1. alpha-Al2O3, pair made of F replacing O and F replacing O, charge +1, spin 1/2, about C2 symmetry, nucleus: Al with 4 O at 1.80 to 1.99 Å, with the most spin, mean of 2 alike: PBEsol on HSE06 geometries (remark: this charge is never the stable one) quadrupole coupling eQVzz/h of ²⁷Al -1.59 MHz, net spin on the atom (in its Voronoi cell) 0.208 electrons